Calculated properties

Within PET-OMat-S (machine-learned potential), MgZnSe<sub>2</sub> in R3m (+1.5% (0001) biaxial strain) is found to have a strain energy E<sub>s</sub> of 3.315 meV per atom and an avg. in-plane stress (+ = tension) of 1.374 GPa.

Within MS2, Hf<sub>2</sub>AlB<sub>6</sub> in P6/mmm is found to have a DOS near E<sub>F</sub> (about ±0.2 eV) of 0.150 states/eV per atom.

TaMo3CN in Imm2 was studied in HSE, where its calculated VBM–CBM gap equals 0.0 eV.

Within GGA-PBEsol, SrZn<sub>2</sub>SnGe in I4mm is found to have a DOS near E<sub>F</sub> (about ±0.2 eV) of 0.262 states/eV per atom, an isotropically averaged Drude plasma energy of 3.992 eV, an ab-plane unscreened plasma frequency of 4.361 eV, a Drude plasma energy ħω_p along the c axis of 3.124 eV, a mean ρ<sub>0</sub> × λ over crystal directions of 23.91 10⁻¹⁶ Ω m² and a basal-plane ρλ of 21.18 10⁻¹⁶ Ω m².

Within r²SCAN, CoPt<sub>2</sub>Al<sub>4</sub> in R-3m ((0001)-plane biaxial strain: +2.4%, cell clamped out of plane) is found to have a lowest optical-branch frequency at the BZ center (negative for an imaginary mode) of 75.96 cm-1.

ScMnCuPt in F-43m was studied in GGA-PBEsol, where its V/N equals 15 A^3/atom.

CsRb<sub>2</sub>P in Fm-3m was studied in r²SCAN, where its hole conductivity effective mass (directional harmonic mean) equals 0.955 m_e.

Within r2SCAN+D3(BJ)-ATM, Cd3Hg3Se2Te4 in C222 (remark: doubtful: the gap is so narrow that the bands may be inverted) is found to have a hole conductivity effective mass (directional harmonic mean) of 0.070 m_e.

CsBaSb in P4/nmm was studied in SCAN, where its calculated VBM–CBM gap equals 1.4 eV.

InGa<sub>2</sub>AlO<sub>6</sub> in R-3 ((0001)-plane biaxial strain: +1.5%, cell clamped out of plane) was studied in r2SCAN+D3(BJ)-ATM, where its low-frequency dielectric constant equals 14.

CsVTe<sub>3</sub> in C222<sub>1</sub> (cell parameters taken from CsVSe<sub>3</sub>) was studied in HSE, where its calculated VBM–CBM gap equals 0.0 eV.

TiIrGe in P-6m2 (-1.5% uniaxial strain along [0001]) was studied in HSE, where its lowest optical-branch frequency at the BZ center (negative for an imaginary mode) equals 116.7 cm-1.